Calculated properties

- reaction of Nb(OH)3Cl2 with H2O to form Nb(OH)4Cl and HCl in the gas phase: ωB97X-D3(BJ) Nb-O distance (new bond in the first product) 1.89 Å, Nb-O Mayer bond order (new bond in the first product) 1.08, Hirshfeld charge on the Nb in the first product 0.98 e, H-Cl distance (new bond in the second product) 1.28 Å, H-Cl Mayer bond order (new bond in the second product) 0.99
- entrance-channel complex of the gas-phase Nb(CH3O)5 + AlCl3 → Nb(CH3O)4Cl + Al(CH3O)Cl2 exchange reaction, singlet: ωB97X-D3(BJ) Nb-O distance (bond that the reaction breaks) 2.16 Å, Nb-O Mayer bond order (bond that the reaction breaks) 0.37, Al-Cl distance (bond that the reaction breaks) 2.13 Å, Al-Cl Mayer bond order (bond that the reaction breaks) 1.05, Nb-Cl distance (bond that the reaction forms) 4.04 Å, Nb-Cl Mayer bond order (bond that the reaction forms) 0.03